Relaxed structures from a DFT study of interstitial Au in Al2SbAs (P-4m2)

They can include metastable forms and reference structures, such as a clean host or a free molecule. Learned potentials proposed many of the starting structures, and made any amorphous part.

A periodic cell (Al24As12AuSb12, charge +3), relaxed in r2SCAN+rVV10:
49
Lattice="-4.1789 -8.3578 -5.9181 4.1789 -8.3578 5.9181 -8.3578 4.1789 5.9181" pbc="T T T"
Al -4.187 -6.291 -4.099
As -2.055 -10.485 -2.851
As -6.339 -6.274 -2.902
As -2.067 -6.277 -2.752
Al -2.059 -12.64 -1.597
Al -6.269 -8.382 -1.577
Al -6.257 -4.129 -1.617
Al -2.07 -8.422 -1.488
Al -2.108 -4.152 -1.462
Sb -8.424 -4.153 -0.062
Sb -4.196 -8.358 0.013
Sb -12.474 -4.2 0.023
Sb -4.238 -4.191 0.054
Sb 0.018 -4.167 0.066
Al -4.144 -10.476 1.532
Al -8.435 -6.27 1.618
Al -4.175 -6.293 1.613
Al -0.006 -6.296 1.65
Al -4.153 -2.093 1.61
Al 0.101 -10.46 1.685
Al 0.054 -2.114 1.732
Al -8.351 -2.068 1.763
As -6.287 -10.491 2.793
As -2.062 -10.474 2.892
As -6.311 -6.232 2.882
As -2.101 -6.307 2.976
As -6.233 -2.09 2.981
As -2.084 -2.096 2.977
As 2.131 -10.461 3.073
Al -6.308 -12.598 4.141
Al -6.3 -8.364 4.129
Al -2.043 -8.428 4.283
Al 2.1 -8.321 4.349
Al -6.284 -4.197 4.297
Al -2.048 -4.212 4.303
Al -6.306 -0.005 4.322
Sb -4.227 -8.378 5.818
Sb -4.172 -4.251 5.849
Sb -8.294 -8.408 5.939
Sb 0.006 -8.389 5.92
Sb 0.034 -4.217 5.899
Sb -4.206 0.022 5.881
Au -6.264 -10.463 5.998
Sb -8.308 -4.216 5.957
Al -4.224 -2.125 7.435
Al -4.247 -6.297 7.536
Al -0.011 -6.292 7.488
As -2.121 -6.355 8.794
As -6.245 -2.132 8.854

A periodic cell (Al24As12AuSb12, charge +1), relaxed in r2SCAN+rVV10:
49
Lattice="-4.1789 -8.3578 -5.9181 4.1789 -8.3578 5.9181 -8.3578 4.1789 5.9181" pbc="T T T"
As -6.33 -6.271 -2.913
As -2.089 -6.202 -2.851
Al -6.181 -4.102 -1.709
Al -2.106 -12.492 -1.623
Al -6.267 -8.375 -1.58
Al -2.093 -8.35 -1.58
Al -2.108 -4.034 -1.59
Sb -0.026 -12.552 -0.009
Sb -8.34 -8.372 0.024
Sb -4.181 -8.359 0.008
Sb -8.166 -4.262 0.008
Sb -4.187 -4.188 0.006
Au -10.45 -2.984 0.635
Al -0.018 -10.442 1.547
Al -0.131 -14.617 1.618
Al -4.203 -10.456 1.578
Al -8.324 -6.319 1.65
Al -4.187 -6.283 1.606
Al -0.041 -6.263 1.562
Al -4.15 -2.094 1.585
Al -0.005 -2.121 1.613
Al -8.232 -2.075 1.675
As -2.097 -10.386 2.906
As -10.445 -6.221 2.94
As -6.266 -10.49 2.961
As -6.244 -6.327 3.007
As -2.096 -6.255 2.953
As -6.182 -2.121 3.023
As -2.084 -2.092 2.968
Al 1.972 -8.259 4.182
Al -6.258 -12.596 4.291
Al -2.089 -8.33 4.314
Al -6.24 -4.229 4.34
Al -2.089 -4.178 4.316
Al -6.247 -8.428 4.362
Al -6.248 -0.021 4.353
Sb -0.001 -8.358 5.913
Sb 3.993 -8.445 5.866
Sb -8.348 -4.173 5.9
Sb -4.156 -4.197 5.932
Sb 0.003 -4.182 5.909
Sb -8.368 0.003 5.9
Sb -4.144 -8.38 5.955
Al -4.17 -6.272 7.519
Al -0.016 -6.267 7.497
Al -4.169 -2.108 7.508
As -6.29 -6.203 8.823
As -6.292 -2.003 8.806
As -2.083 -6.318 8.886

A periodic cell (Al24As12AuSb12, charge -1), relaxed in r2SCAN+rVV10 with forces of up to 0.13 eV/Å left:
49
Lattice="-4.1789 -8.3578 -5.9181 4.1789 -8.3578 5.9181 -8.3578 4.1789 5.9181" pbc="T T T"
As -6.367 -6.193 -2.976
Au -4.147 -8.37 -2.944
Al -2.061 -12.569 -1.608
Al -2.063 -8.365 -1.551
Al -6.25 -8.338 -1.582
Al -6.316 -4.162 -1.593
Al -2.09 -4.163 -1.598
Sb -4.169 -12.501 -0.02
Sb 0.004 -12.546 0.006
Sb -8.385 -4.171 0.029
Sb -4.201 -4.207 -0.028
Sb -0.009 -4.183 0.001
Sb -4.153 -8.325 0.151
Al -0.021 -14.66 1.563
Al -4.167 -10.452 1.636
Al -0.021 -10.464 1.586
Al -8.313 -6.288 1.596
Al 0.009 -6.258 1.583
Al -8.344 -2.061 1.603
Al -4.213 -2.126 1.57
Al -0.005 -2.085 1.569
Al -4.141 -6.223 1.666
As 2.053 -10.47 2.937
As -2.171 -2.136 2.947
As -6.272 -10.44 2.959
As -2.081 -10.437 2.987
As -10.359 -6.338 2.961
As -6.247 -6.258 2.982
As -2.042 -6.255 2.986
As -6.268 -2.093 2.952
As -10.388 -2.04 2.966
Al 2.042 -8.369 4.241
Al -6.26 -12.549 4.282
Al -6.266 -8.353 4.323
Al -2.07 -8.345 4.317
Al -6.243 -4.169 4.327
Al -2.092 -4.173 4.321
Al -6.284 -0.005 4.309
Sb -4.163 -8.354 5.899
Sb 0.01 -8.363 5.924
Sb -8.315 -4.183 5.938
Sb -4.161 -4.184 5.94
Sb -4.185 0.003 5.9
Al -4.214 -6.28 7.514
Al -0.05 -6.241 7.478
Al -4.175 -2.077 7.505
As -2.117 -6.285 8.851
As -6.265 -2.087 8.851
Sb -4.214 -4.205 11.684

A periodic cell (Al24As12AuSb12, atomic moments summing to 0.4 μB), relaxed in r2SCAN+rVV10 with forces of up to 0.13 eV/Å left:
49
Lattice="-4.1789 -8.3578 -5.9181 4.1789 -8.3578 5.9181 -8.3578 4.1789 5.9181" pbc="T T T"
As -6.33 -6.277 -2.924
As -2.073 -6.249 -2.882
Al -2.119 -12.54 -1.627
Al -6.276 -8.372 -1.585
Al -2.088 -8.369 -1.584
Al -6.243 -4.159 -1.624
Al -2.091 -4.139 -1.574
Sb -0.06 -12.528 0.013
Sb -8.35 -8.357 0.02
Sb -4.182 -8.353 0.003
Sb -8.283 -4.232 0.029
Sb -4.184 -4.195 0.014
Sb -0.084 -0.044 -0.01
Al -0.076 -14.627 1.647
Al -4.176 -10.459 1.564
Al -0.017 -10.432 1.593
Al -4.204 -6.281 1.617
Al -0.018 -6.264 1.583
Al -4.147 -2.101 1.596
Al 0.008 -2.107 1.613
Al -8.33 -6.303 1.651
Al -8.262 -2.084 1.665
As -6.274 -10.502 2.887
As -2.102 -10.435 2.947
As 2.074 -10.448 2.943
As -2.095 -6.264 2.947
As -10.443 -6.261 2.961
As -6.259 -6.343 3.021
As -6.188 -2.131 3.011
As -2.074 -2.097 2.971
Al -6.268 -12.573 4.3
Al -2.066 -8.344 4.299
Al 2.042 -8.347 4.267
Al -6.253 -4.239 4.327
Al -2.095 -4.188 4.319
Al -6.25 -0.034 4.335
Al -6.256 -8.493 4.378
Sb -4.107 -8.353 5.947
Sb 0.003 -8.371 5.916
Sb -8.349 -4.173 5.917
Sb -4.174 -4.208 5.927
Sb -0.006 -4.203 5.915
Sb -8.347 0.002 5.92
Au -6.261 -10.676 6.13
Al -4.177 -6.27 7.54
Al -0.031 -6.288 7.513
Al -4.196 -2.107 7.486
As -6.28 -2.082 8.849
As -2.095 -6.323 8.896

A periodic cell (Al24As12AuSb12, charge +2, atomic moments summing to 0.5 μB), relaxed in r2SCAN+rVV10:
49
Lattice="-4.1789 -8.3578 -5.9181 4.1789 -8.3578 5.9181 -8.3578 4.1789 5.9181" pbc="T T T"
Al -4.19 -6.308 -4.152
As -2.066 -10.482 -2.878
As -6.324 -6.275 -2.907
As -2.063 -6.28 -2.794
Al -2.067 -12.623 -1.606
Al -6.269 -8.381 -1.583
Al -6.266 -4.143 -1.614
Al -2.07 -8.414 -1.513
Al -2.103 -4.161 -1.493
Sb -4.19 -8.362 0.011
Sb -8.4 -4.166 -0.025
Sb -4.227 -4.19 0.042
Sb 0.005 -0.043 0.031
Sb 0.015 -4.185 0.052
Al -4.149 -10.473 1.547
Al -8.417 -6.278 1.617
Al -4.176 -6.291 1.608
Al -0.006 -6.3 1.629
Al -4.163 -2.096 1.609
Al 0.076 -10.47 1.664
Al -8.337 -2.068 1.714
Al 0.036 -2.128 1.696
As -6.283 -10.487 2.828
As -2.071 -10.468 2.914
As -6.297 -6.253 2.91
As 2.123 -10.468 3.039
As -2.094 -6.296 2.968
As -6.235 -2.098 2.992
As -2.087 -2.1 2.976
Al -6.318 -12.584 4.201
Al -6.27 -8.371 4.189
Al -2.048 -8.404 4.283
Al 2.082 -8.343 4.333
Al -6.276 -4.204 4.311
Al -2.058 -4.205 4.307
Al -6.295 -0.007 4.325
Sb -8.32 -8.403 5.941
Sb -4.178 -8.359 5.865
Sb 0.001 -8.382 5.924
Sb -4.168 -4.225 5.871
Sb 0.03 -4.21 5.902
Sb -4.198 0.017 5.895
Au -6.275 -10.466 5.981
Sb -8.318 -4.222 5.955
Al -4.216 -2.112 7.447
Al -4.223 -6.276 7.527
Al -0.008 -6.286 7.495
As -2.11 -6.329 8.826
As -6.251 -2.13 8.857

A periodic cell (Al24As12AuSb12, charge +1), relaxed in r2SCAN+rVV10 with forces of up to 0.20 eV/Å left:
49
Lattice="-4.1789 -8.3578 -5.9181 4.1789 -8.3578 5.9181 -8.3578 4.1789 5.9181" pbc="T T T"
As -6.273 -6.313 -2.972
As -2.098 -6.327 -2.968
As -2.117 -10.51 -2.777
Al -6.158 -4.22 -1.707
Al -2.106 -12.7 -1.564
Al -6.27 -8.361 -1.555
Al -2.101 -4.229 -1.606
Al -2.106 -8.357 -1.537
Sb -0.005 -12.557 -0.006
Sb -4.19 -8.355 0.044
Sb 0.003 -8.348 0.011
Sb -4.173 -4.186 0.013
Sb -0.023 -4.183 0.01
Sb -8.135 -4.095 0.009
Sb -8.339 -8.347 0.068
Au -10.428 -5.276 0.757
Al -0.014 -14.629 1.597
Al -4.168 -10.456 1.612
Al -0.018 -10.458 1.555
Al -4.176 -6.262 1.619
Al -0.029 -6.272 1.594
Al -4.202 -2.088 1.603
Al -0.13 -2.133 1.646
Al -8.223 -6.289 1.685
Al -8.32 -2.053 1.659
As -2.073 -10.452 2.953
As -6.242 -10.426 2.999
As -2.092 -6.278 2.975
As -2.156 -2.094 3.022
As -6.245 -2.049 3.019
As -6.201 -6.244 3.064
Al 1.967 -8.46 4.194
Al -6.241 -12.511 4.314
Al -2.088 -8.369 4.326
Al -2.097 -4.205 4.342
Al -6.239 -8.356 4.376
Al -6.249 -4.133 4.373
Al -6.25 0.036 4.381
Sb -0.006 -8.367 5.926
Sb 3.985 -8.313 5.867
Sb -0.008 -4.183 5.936
Sb -4.148 -8.357 5.955
Sb -4.162 -4.177 5.959
Al -4.153 -6.267 7.53
Al -0.011 -6.272 7.515
Al -4.149 -2.1 7.544
As -6.283 -6.355 8.822
As -6.278 -2.16 8.843
As -2.071 -6.257 8.908

A periodic cell (Al24As12AuSb12, atomic moments summing to 0.4 μB), relaxed in r2SCAN+rVV10:
49
Lattice="-4.1789 -8.3578 -5.9181 4.1789 -8.3578 5.9181 -8.3578 4.1789 5.9181" pbc="T T T"
As -6.28 -6.241 -2.976
As -2.084 -10.424 -2.876
Al -2.09 -12.532 -1.574
Al -6.257 -8.335 -1.635
Al -2.086 -8.322 -1.571
Al -2.124 -4.166 -1.638
Al -6.258 -4.145 -1.632
Sb -4.196 -12.505 -0.011
Sb -4.19 -8.329 -0.01
Sb -4.186 -4.162 -0.024
Sb -0.069 -4.226 -0.012
Sb -8.325 -4.109 -0.024
Al -0.006 -14.588 1.599
Al -4.19 -10.417 1.576
Al -0.013 -10.427 1.575
Al -0.011 -6.279 1.613
Al -8.378 -6.237 1.586
Al -4.183 -6.244 1.581
Al -8.375 -2.051 1.587
Al -4.193 -2.079 1.568
Al 0.001 -2.081 1.606
As -6.279 -10.404 2.935
As -2.098 -10.418 2.934
As -6.265 -6.251 2.94
As -10.454 -2.084 2.947
As -6.281 -2.113 2.924
As -2.115 -2.072 2.943
As -2.103 -6.249 2.957
As 2.083 -6.244 2.956
Al -6.278 -12.5 4.271
Al -6.277 -8.329 4.292
Al -2.108 -8.339 4.306
Al 2.054 -8.347 4.287
Al -6.274 -4.175 4.295
Al -2.104 -4.154 4.307
Al -6.294 -0.034 4.262
Au -6.317 2.065 5.829
Sb -8.347 -8.338 5.916
Sb -4.197 -8.343 5.893
Sb -0.019 -8.347 5.898
Sb 4.121 -8.299 5.907
Sb -8.341 -4.16 5.916
Sb -4.193 -4.148 5.896
Sb -4.151 -0.022 5.895
Al -4.216 -6.248 7.459
Al 0.007 -6.249 7.473
Al -4.193 -2.083 7.511
As -2.111 -6.264 8.774
As -6.28 -6.254 8.855

A periodic cell (Al24As12AuSb12, atomic moments summing to 0.4 μB), relaxed in r2SCAN+rVV10:
49
Lattice="-4.1789 -8.3578 -5.9181 4.1789 -8.3578 5.9181 -8.3578 4.1789 5.9181" pbc="T T T"
As -2.188 -10.392 -2.934
As -6.268 -6.277 -2.934
As -2.088 -6.263 -2.941
Al -2.173 -12.476 -1.551
Al -6.253 -8.377 -1.602
Al -2.129 -8.33 -1.583
Al -2.09 -4.175 -1.596
Al -6.288 -4.205 -1.545
Sb -4.192 -8.351 0.034
Sb -0.016 -8.357 -0.015
Sb -4.168 -4.181 0.003
Sb -0.008 -4.158 0.003
Sb 0.01 -12.49 0.146
Sb -8.341 -4.351 0.104
Al -0.001 -14.641 1.629
Al -4.123 -10.445 1.605
Al -4.158 -6.25 1.607
Al -0.05 -6.265 1.557
Al -8.359 -2.21 1.619
Al -4.194 -2.106 1.608
Al -0.046 -2.06 1.581
Al 0.01 -10.373 1.662
Al -8.366 -6.493 1.742
As 2.006 -6.333 2.94
As -6.166 -10.542 2.992
As -2.075 -10.463 3.012
As -6.191 -6.254 3.004
As -2.083 -6.29 2.969
As -6.274 -2.12 2.974
As -2.107 -2.11 2.966
Au -8.352 -8.799 3.243
Al -2.065 -8.367 4.345
Al 2.095 -8.37 4.338
Al -6.268 -4.181 4.335
Al -2.081 -4.201 4.311
Al -6.291 -0.032 4.311
Al -6.212 -12.599 4.379
Al -6.169 -8.325 4.401
Sb -8.346 -12.509 5.91
Sb 0.02 -8.37 5.945
Sb -4.17 -4.326 5.896
Sb -4.184 -0.099 5.856
Sb -4.113 -8.455 5.988
Sb -0.039 -4.199 5.971
Al -4.162 -2.241 7.418
Al 0.003 -6.296 7.546
Al -4.16 -6.349 7.552
As -6.247 -6.268 8.901
As -2.078 -6.299 8.904

A periodic cell (Al24As12AuSb12, charge -1), relaxed in r2SCAN+rVV10:
49
Lattice="-4.1789 -8.3578 -5.9181 4.1789 -8.3578 5.9181 -8.3578 4.1789 5.9181" pbc="T T T"
As -2.113 -10.474 -2.95
As -6.322 -6.307 -2.966
As -2.136 -6.306 -2.974
Al -6.322 -4.212 -1.655
Al -2.095 -12.545 -1.561
Al -6.293 -8.353 -1.583
Al -2.121 -8.386 -1.599
Al -2.103 -4.209 -1.632
Sb -4.22 -4.264 -0.146
Sb 0.003 -12.555 0.031
Sb -4.208 -8.449 -0.002
Sb -0.049 -8.38 0.024
Sb -8.376 -4.185 -0.003
Sb -0.055 -4.185 0.041
Al -4.183 -6.334 1.512
Al -0.053 -14.655 1.603
Al -4.186 -10.498 1.614
Al -0.023 -10.466 1.616
Al -8.435 -6.3 1.56
Al 0.034 -6.292 1.614
Al -8.437 -2.068 1.559
Al -0.005 -2.073 1.611
Al -4.219 -2.386 1.75
As -6.394 -6.334 2.936
As -2.108 -10.464 2.967
As 2.066 -10.456 2.975
As -6.249 -10.443 2.998
As -1.992 -6.372 2.994
As 2.078 -6.285 3.028
As -2.025 -2.053 2.997
As -6.421 -2.025 2.971
Au -4.192 -4.538 3.205
Al -6.281 -12.537 4.321
Al -6.288 -8.357 4.33
Al -6.351 0.014 4.335
Al -2.04 -8.414 4.37
Al 2.028 -8.389 4.382
Al -6.337 -4.121 4.355
Al -2.054 -4.138 4.393
Sb 4.167 -8.37 5.909
Sb -4.19 -8.323 5.903
Sb -4.233 -0.031 5.898
Sb -0.017 -8.553 6.043
Sb 0.021 -4.251 5.975
Sb -4.19 -4.12 6.106
Al -0.04 -6.382 7.507
Al -4.197 -6.271 7.554
Al -4.181 -2.03 7.616
As -2.107 -6.27 8.903

A periodic cell (Al24As12AuSb12, charge +2, atomic moments summing to 0.5 μB), relaxed in r2SCAN+rVV10:
49
Lattice="-4.1789 -8.3578 -5.9181 4.1789 -8.3578 5.9181 -8.3578 4.1789 5.9181" pbc="T T T"
As -6.329 -6.273 -2.918
Al -2.126 -12.67 -1.704
Al -2.14 -8.228 -1.713
Al -6.281 -8.375 -1.597
Al -6.274 -4.185 -1.576
Al -2.121 -4.16 -1.612
Au -1.488 -10.446 -0.492
Sb -4.167 -8.353 -0.02
Sb -8.379 -4.164 -0.019
Sb -4.182 -4.185 0.002
Al -4.127 -10.474 1.574
Al -8.355 -6.254 1.561
Al -4.188 -6.267 1.602
Al -8.358 -2.079 1.564
Al -4.209 -2.088 1.592
Al -0.119 -2.087 1.567
Al -0.105 -14.679 1.655
Al 0.001 -10.444 1.651
Al -0.087 -6.209 1.661
As -10.503 -6.272 2.838
As -6.244 -10.451 2.905
As -6.293 -6.259 2.932
As -6.292 -2.069 2.936
As -10.478 -2.006 2.862
As -2.088 -10.455 2.996
As -2.139 -6.274 3.002
As -2.141 -2.093 2.966
Al -6.216 -8.356 4.24
Al -6.267 -12.521 4.286
Al -2.091 -8.364 4.339
Al 2.064 -8.361 4.302
Al -6.226 -4.166 4.256
Al -2.097 -4.171 4.319
Al -6.269 0.01 4.297
Sb -8.296 -8.477 5.863
Sb 0.001 -8.36 5.914
Sb -4.188 -8.343 5.904
Sb -4.179 -4.178 5.9
Sb 0.015 -4.226 5.888
Sb -8.307 -4.048 5.867
Sb -8.372 -0.01 5.877
Sb -4.192 0.011 5.901
Al -4.182 -6.259 7.496
Al -0.03 -6.29 7.533
Al -4.152 -2.082 7.473
As -6.272 -2.165 8.773
As -6.259 -6.264 8.858
As -2.118 -6.26 8.87
Sb -4.191 -4.166 11.791

A periodic cell (Al24As12AuSb12, charge +1), relaxed in r2SCAN+rVV10 with forces of up to 0.11 eV/Å left:
49
Lattice="-4.1789 -8.3578 -5.9181 4.1789 -8.3578 5.9181 -8.3578 4.1789 5.9181" pbc="T T T"
As -6.259 -6.331 -2.993
As -2.091 -10.429 -2.933
Al -2.034 -4.197 -1.651
Al -2.086 -12.503 -1.563
Al -6.295 -8.385 -1.603
Al -2.134 -8.316 -1.605
Al -6.272 -4.268 -1.646
Sb 0.001 -12.494 0.016
Sb -8.356 -8.366 0.017
Sb -4.241 -8.426 0.032
Sb -0.007 -8.306 0.043
Sb -12.504 -4.174 -0.004
Sb -8.325 -4.205 -0.011
Sb -4.19 -4.224 -0.002
Au -2.081 -6.133 0.264
Al -0.008 -14.612 1.553
Al -4.176 -10.509 1.627
Al -0.015 -10.431 1.626
Al -8.378 -6.27 1.6
Al -8.325 -2.105 1.551
Al -4.135 -2.13 1.615
Al 0.006 -2.044 1.625
Al -4.263 -6.344 1.697
Al 0.113 -6.202 1.705
As -10.435 -2.098 2.869
As -6.252 -2.101 2.935
As -6.255 -10.46 2.982
As -2.084 -10.496 2.982
As -6.331 -6.266 3.028
As -2.073 -2.125 2.982
As -2.071 -6.296 3.079
Al -6.242 -12.556 4.318
Al -6.273 -8.379 4.345
Al 2.114 -8.376 4.346
Al -6.278 -4.141 4.327
Al -6.214 -0.015 4.282
Al -2.075 -8.438 4.36
Al -2.107 -4.174 4.376
Sb -4.176 -8.355 5.921
Sb 0.024 -8.416 5.93
Sb -4.209 -4.179 5.949
Sb 0.001 -4.217 5.937
Sb -8.264 0.06 5.929
Al -4.171 -6.278 7.52
Al -0.004 -6.316 7.502
Al -4.152 -2.09 7.53
As -6.262 -6.259 8.877
As -2.076 -6.28 8.871
As -6.191 -2.077 8.959

A periodic cell (Al24As12AuSb12, charge +1), relaxed in r2SCAN+rVV10 with forces of up to 0.15 eV/Å left:
49
Lattice="-4.1789 -8.3578 -5.9181 4.1789 -8.3578 5.9181 -8.3578 4.1789 5.9181" pbc="T T T"
As -2.063 -10.444 -2.876
As -6.209 -6.258 -2.927
Al -6.251 -8.35 -1.591
Al -6.244 -4.16 -1.592
Al -2.09 -4.166 -1.605
Al -2.064 -12.541 -1.541
Al -2.07 -8.353 -1.536
Sb -0.033 -16.629 0.044
Sb -4.176 -12.532 0.014
Sb -4.178 -8.348 0.022
Sb -0.041 -4.292 0.042
Sb -4.161 -4.187 0.005
Sb -8.355 -4.138 -0.028
Al -4.139 -10.441 1.595
Al 0.02 -10.45 1.613
Al -4.179 -6.264 1.609
Al -8.403 -6.238 1.576
Al -8.358 -2.063 1.57
Al -4.141 -2.091 1.57
Al 0.087 -14.577 1.694
Al 0.046 -6.329 1.705
Al 0.017 -2.103 1.681
As -6.271 -10.375 2.89
As -6.292 -6.265 2.932
As -6.253 -2.163 2.885
As -2.064 -10.44 2.972
As -2.087 -6.269 2.974
As -10.374 -2.098 3.012
As -2.09 -2.088 2.98
Al -6.251 -12.416 4.245
Al -6.263 -0.125 4.23
Al -2.081 -8.354 4.324
Al 2.085 -8.381 4.314
Al -6.277 -8.33 4.308
Al -6.28 -4.202 4.31
Al -2.079 -4.185 4.325
Au -6.78 2.079 5.479
Sb -4.181 -8.341 5.895
Sb 0.01 -8.348 5.925
Sb -4.183 -4.156 5.895
Sb -4.197 0.013 5.892
Sb -8.325 -8.368 5.957
Sb -8.328 -4.176 5.958
Al 0.111 -6.261 7.508
Al -4.19 -6.249 7.474
Al -4.203 -2.075 7.489
As -2.054 -6.275 8.772
As -6.235 -6.272 8.878
As -6.222 -2.085 8.934

A periodic cell (Al24As12AuSb12, atomic moments summing to 0.4 μB), relaxed in r2SCAN+rVV10 with forces of up to 0.12 eV/Å left:
49
Lattice="-4.1789 -8.3578 -5.9181 4.1789 -8.3578 5.9181 -8.3578 4.1789 5.9181" pbc="T T T"
As -2.107 -10.502 -2.933
As -6.264 -6.291 -2.875
Al -2.109 -12.629 -1.596
Al -6.282 -8.406 -1.575
Al -2.102 -8.414 -1.601
Al -6.275 -4.185 -1.566
Al -2.092 -4.23 -1.596
Sb -4.186 -8.391 0.006
Sb -0.025 -8.411 0.003
Sb -8.376 -4.22 0.004
Sb -4.175 -4.211 0.009
Sb -0.016 -4.205 0.012
Al 0.038 -14.648 1.641
Al -4.201 -10.466 1.606
Al -0.017 -10.476 1.614
Al -8.394 -6.302 1.603
Al -4.214 -6.301 1.587
Al -0.041 -6.312 1.563
Al -8.351 -2.13 1.592
Al -4.189 -2.146 1.622
Al -0.007 -2.141 1.629
As -6.295 -10.477 2.948
As -6.294 -6.297 2.946
As -2.117 -6.307 2.935
As -2.111 -10.489 2.953
As 2.066 -10.521 2.964
As -10.411 -2.14 2.984
As -6.279 -2.13 2.969
As -2.102 -2.123 2.97
Al -6.269 -12.562 4.296
Al -6.267 -8.383 4.294
Al -2.142 -8.393 4.281
Al 2.058 -8.415 4.301
Al -6.303 -4.219 4.317
Al -2.142 -4.227 4.294
Al -6.295 -0.043 4.327
Sb -8.326 -8.368 5.923
Sb -4.197 -8.403 5.911
Sb -0.087 -8.433 5.92
Sb -4.211 -4.231 5.911
Sb -0.079 -4.194 5.93
Sb -4.202 -0.025 5.919
Sb -8.328 4.114 5.932
Au 2.045 -6.38 6.001
Al -4.222 -6.319 7.508
Al -4.186 -2.13 7.481
Al -0.055 -6.312 7.57
As -6.296 -2.157 8.799
As -2.156 -6.31 8.896

A periodic cell (Al24As12AuSb12, atomic moments summing to 0.4 μB), relaxed in r2SCAN+rVV10:
49
Lattice="-4.1789 -8.3578 -5.9181 4.1789 -8.3578 5.9181 -8.3578 4.1789 5.9181" pbc="T T T"
As -6.259 -6.273 -2.955
Al -2.159 -12.513 -1.672
Al -6.286 -8.364 -1.605
Al -2.128 -8.341 -1.635
Al -6.283 -4.19 -1.588
Al -2.095 -4.175 -1.587
Sb -0.116 -12.6 -0.034
Sb -4.194 -8.376 -0.018
Sb -0.078 -8.341 -0.002
Sb -8.358 -4.178 0.015
Sb -4.188 -4.174 -0.007
Al -0.001 -14.643 1.6
Al -4.207 -10.462 1.58
Al -0.092 -10.442 1.614
Al -8.38 -6.281 1.563
Al -4.189 -6.278 1.555
Al -0.029 -6.248 1.569
Al -8.328 -2.126 1.644
Al -4.214 -2.102 1.608
Al -0.027 -2.076 1.566
As -6.281 -6.32 2.886
As 2.062 -6.257 2.926
As -10.47 -6.245 2.921
As -2.108 -6.25 2.936
As -10.451 -2.063 2.946
As -2.101 -2.082 2.939
As -6.275 -10.498 2.963
As -2.148 -10.456 2.981
As 2.1 -10.413 3.041
As -6.263 -2.169 3.023
Al -6.25 -12.566 4.325
Al -6.271 -8.392 4.287
Al -2.053 -8.334 4.273
Al 2.086 -8.298 4.338
Al -2.085 -4.16 4.297
Al -6.258 -0.056 4.321
Al -6.27 -4.331 4.398
Sb -8.347 -12.528 5.904
Sb -4.076 -8.431 5.929
Sb -0.004 -8.37 5.923
Sb -4.125 -4.17 5.939
Sb -0.009 -4.187 5.902
Sb -8.356 0.013 5.904
Sb -4.183 -0.023 5.922
Au -6.268 -6.654 6.209
Al 0.027 -6.274 7.502
Al -4.182 -2.088 7.526
Al -4.082 -6.26 7.558
As -2.016 -6.306 8.916

A periodic cell (Al24As12AuSb12, charge -1), relaxed in r2SCAN+rVV10 with forces of up to 0.13 eV/Å left:
49
Lattice="-4.1789 -8.3578 -5.9181 4.1789 -8.3578 5.9181 -8.3578 4.1789 5.9181" pbc="T T T"
As -2.177 -10.327 -3.014
As -6.243 -6.223 -2.984
Al -1.967 -12.5 -1.682
Al -6.251 -8.326 -1.653
Al -2.113 -8.311 -1.616
Al -6.237 -4.138 -1.62
Al -2.046 -4.133 -1.628
Sb -4.093 -12.5 -0.079
Sb -4.187 -8.313 -0.002
Sb -8.318 -4.15 -0.012
Sb -4.139 -4.133 -0.046
Sb 0.067 -12.478 0.126
Al -8.397 -6.261 1.539
Al -0.022 -6.268 1.539
Al -0.041 -2.025 1.532
Al 0.041 -14.598 1.609
Al -4.1 -10.441 1.552
Al 0.064 -10.375 1.631
Al -4.143 -6.204 1.572
Al -8.348 -2.075 1.571
Al -4.191 -2.063 1.573
As -6.135 -10.489 2.934
As 2.016 -6.304 2.911
As -2.071 -6.231 2.932
As -6.277 -2.08 2.92
As -2.099 -2.066 2.917
As -2.039 -10.4 2.955
Au -8.15 -8.308 2.951
As -6.173 -6.175 2.96
As -10.412 -2.05 2.963
Al -6.293 0.028 4.211
Al -6.204 -12.53 4.297
Al -2.019 -8.311 4.297
Al 2.113 -8.324 4.3
Al -6.228 -4.122 4.321
Al -2.052 -4.145 4.298
Al -6.148 -8.335 4.397
Sb -4.209 0.019 5.736
Sb -8.318 -12.467 5.869
Sb -4.061 -8.319 5.942
Sb 0.05 -8.325 5.918
Sb -8.355 -4.172 5.867
Sb -4.137 -4.126 5.908
Sb -8.327 0.033 5.891
Al -4.133 -6.201 7.486
Al 0.038 -6.204 7.467
Al -4.182 -2.019 7.482
As -2.048 -6.219 8.828
As -6.195 -6.222 8.876

A periodic cell (Al24As12AuSb12, charge -1), relaxed in r2SCAN+rVV10:
49
Lattice="-4.1789 -8.3578 -5.9181 4.1789 -8.3578 5.9181 -8.3578 4.1789 5.9181" pbc="T T T"
As -6.217 -6.245 -2.879
Al -2.071 -12.545 -1.598
Al -6.235 -8.346 -1.587
Al -2.063 -8.331 -1.639
Al -2.037 -4.176 -1.637
Al -6.207 -4.149 -1.585
Au -2.036 -14.624 -0.037
Sb -4.245 -12.446 -0.024
Sb -8.338 -8.33 -0.015
Sb -4.138 -8.33 -0.01
Sb -12.414 -4.24 -0.018
Sb -8.306 -4.159 -0.016
Sb -4.108 -4.168 -0.012
Al 0.001 -6.255 1.545
Al 0.025 -14.609 1.559
Al -4.183 -10.403 1.587
Al 0.041 -10.406 1.607
Al -8.346 -6.24 1.581
Al -4.154 -6.246 1.571
Al -8.31 -2.071 1.577
Al -4.165 -2.099 1.593
Al 0.051 -2.098 1.601
As -2.074 -10.451 2.922
As -2.071 -6.256 2.941
As -6.241 -6.24 2.926
As -10.391 -2.074 2.928
As -2.065 -2.057 2.934
As -6.26 -10.425 2.953
As -10.416 -6.247 2.966
As -6.237 -2.079 2.962
Al -6.196 -12.547 4.277
Al -2.097 -8.366 4.27
Al -6.22 -8.317 4.289
Al 2.12 -8.337 4.324
Al -6.271 -4.167 4.314
Al -2.115 -4.149 4.276
Al -6.244 0.033 4.296
Sb -0.056 -8.415 5.893
Sb -8.26 -8.269 5.905
Sb -4.151 -8.343 5.892
Sb -8.359 -4.169 5.901
Sb -4.18 -4.18 5.896
Sb -8.322 0.021 5.9
Al -4.168 -6.267 7.504
Al 0.072 -6.253 7.459
Al -4.154 -2.078 7.471
As -2.057 -6.26 8.827
As -6.26 -2.088 8.767
As -6.241 -6.266 8.883
